Calculated properties

| Formula | Space group | Functional | Result |
|---|---|---|---|
| SrScAu | P4/nmm | r²SCAN | interband imaginary permittivity ε″ at 0.5 eV 42; interband imaginary permittivity ε″ at 0.75 eV 22; interband imaginary permittivity ε″ at 1 eV 19; interband imaginary permittivity ε″ at 1.25 eV 14; interband imaginary permittivity ε″ at 1.5 eV 18; interband imaginary permittivity ε″ at 2 eV 14 |
| BaAu6Zn | R-3m | r²SCAN | compression modulus 85 GPa |
| Ni3(SeO3)3·H2O | P-1 | r2SCAN+U shifted to the HSE06 gap | E_onset (direct absorption, α = 1/μm) 4.59 eV; calculated offset of the absorption onset above the band gap 0.04 eV; E_onset (direct absorption, α = 10/μm) 5.38 eV; linear absorption coefficient (direct transitions, 589 nm) 0.00 per μm; theoretical maximum power conversion efficiency of a 0.5 μm thick solar cell from direct absorption 0.0 % |
| Bi2ZnCrO6 | P1 | r2SCAN+U | elastic shear modulus 35.1 GPa; elastic modulus (E) 92.1 GPa; Poisson's ratio (μ) 0.31; volumetric mass density 8.23 g/cm^3; inverse volume compressibility 62.5 GPa; universal elastic anisotropy (AU) 3.6 |
| Ni6Pd5Pt | Immm | r²SCAN | m(Pt) 0.44 μ_B |
| Na3HfF8 | Cmcm | r²SCAN | number of electrons in occupied 5d states per Hf atom 1.4; barycentre of the filled part of the Hf 5d band referenced to the valence band edge Ev -2.00 eV; number of electrons in occupied 2p states per F atom 5.6; barycentre of the filled part of the F 2p band referenced to the valence band edge Ev -1.00 eV |
| Ti2PtCu | P4/mmm | r²SCAN | 11 component of the elastic stiffness tensor in Voigt notation 202 GPa; 12 component of the elastic stiffness tensor in Voigt notation 124 GPa; 13 component of the elastic stiffness tensor in Voigt notation 153 GPa; 33 component of the elastic stiffness tensor in Voigt notation 243 GPa; 44 component of the elastic stiffness tensor in Voigt notation 98.2 GPa; 66 component of the elastic stiffness tensor in Voigt notation 59.5 GPa |
| Ca2CuZn2P3 | P6_3/mmc | r²SCAN | number of electrons in occupied 3d states per Cu atom 9.8; barycentre of the filled part of the Cu 3d band referenced to the valence band edge Ev -3.57 eV; number of electrons in occupied 3d states per Zn atom 10; barycentre of the filled part of the Zn 3d band referenced to the valence band edge Ev -8.09 eV; number of electrons in occupied 3p states per P atom 4.8; barycentre of the filled part of the P 3p band referenced to the valence band edge Ev -3.54 eV |
| InTa2Se4 | Imm2 | r2SCAN+rVV10 | CIELAB lightness L* 64; redness (a*) 2; CIELAB b* -8; CIE 1976 a,b chroma 9 |
| L10 NiCu | P4/mmm | r²SCAN | absolute value of the nuclear quadrupole coupling constant of copper 4.03 MHz; highest pure quadrupole resonance frequency of copper 2.02 MHz |
| CeTiV2O6 | P1 | r2SCAN+U | maximum local spin magnetic moment μ_spin within a sphere 2.08 μ_B |
| ZrRhPdPt | Pmmm | r²SCAN | interband imaginary permittivity ε″ at 3 eV 32; interband imaginary permittivity ε″ at 5 eV 9.1 |
| Cu2CdMnS4 | I-42m | r²SCAN | absolute value of the nuclear quadrupole coupling constant of sulfur 0.281 MHz; highest pure quadrupole resonance frequency of sulfur 0.141 MHz |
| CaAu4Zn | Cmcm | r²SCAN | calculated electronic band gap 0.00 eV |
| Y5BiP6 | C2/m | r²SCAN | ⟨V_Bader⟩(Y) 15.2 Å^3; ⟨V_Bader⟩(Bi) 22.8 Å^3; ⟨V_Bader⟩(P) 30.3 Å^3 |
| Rh6InGa5 | Cmmm | r²SCAN | mean net atomic charge of Rh from Bader analysis -0.67 e; mean net atomic charge of In from Bader analysis 0.77 e; mean net atomic charge of Ga from Bader analysis 0.65 e |